{"compound": "KRbGa2F6", "space_group": "P1", "method": "r2SCAN meta-GGA", "calculated band gap [eV]": 5.38}
{"compound": "CaSrSSe", "space_group": "R3m, #160", "method": "DFT (PBEsol)", "calculated band gap [eV]": 2.00}